Ir1 Li1 Nb1 Tl1 (space group #216) by PET-OMAD-S (machine-learned potential) (remark: without LO-TO splitting) => highest zone-center phonon 372 cm⁻¹
γ′-Co4N, +0.75% biaxial strain in the (001) plane by SevenNet-l3i5 (machine-learned potential) => volume 10.4 Å³ per atom
Ag2 Ca1 Ga3 (space group #191) by DFT (LDA) => density of states within about 0.2 eV of the Fermi level 0.285 states/eV per atom
Co3 Ga1 Ti2 (space group #166) by DFT-PBEsol => formation energy -0.40 eV per atom